Task: estimate the HISS + transition-state theory with a kT/h prefactor result for a Si dangling bond (backed by two Si and one O) near the interface of HfSiO4 on Si(001) (0.7 Å into the Si from interface 1, the upper (001) face of Si against HfSiO4, total charge +1, reaction: Si-H → bare Si + H in a nearby bond) (remark: one path at one site in one model; the same calculation in HSE06 missed its lab check).
Answer: log10 of the zero-point-corrected reverse rate per second (at 125 °C) 2.3 and log10 of the zero-point-corrected reverse rate per second (at 400 °C) 6.9

Task: estimate the RPBE + transition-state theory with a kT/h prefactor result for a Si dangling bond with two Si and one O back-bonds near the SiO<sub>2</sub>/Si(001) interface (model 3) (0.7 Å into the Si from interface 2, total charge 0, reaction: Si-H + H′2 → Si-H′ + HH′) (remark: one path at one site in one model; the products have a lower arrangement; the same calculation in HSE06 missed its lab check).
Answer: log10 of the zero-point-corrected reverse rate per second (at 125 °C) -3.4 and log10 of the zero-point-corrected reverse rate per second (at 400 °C) 3.5

Task: estimate the HISS + transition-state theory with a kT/h prefactor result for a Si dangling bond (backed by three Si, a centre of the Pb family) near the interface of SiO<sub>2</sub> layer on Si<sub>0.75</sub>Ge<sub>0.25</sub>(110) strained to match silicon in-plane (0.7 Å into the Si0.75Ge0.25 from interface 2, total charge 0, reaction: Si-H + H2O → Si-OH + H2) (remark: one path at one site in one model; the bonds that change differ from those named; the products have a lower arrangement; not checked against measurements).
Answer: log10 of the zero-point-corrected reverse rate per second (at 125 °C) -1.6 and log10 of the zero-point-corrected reverse rate per second (at 400 °C) 4.5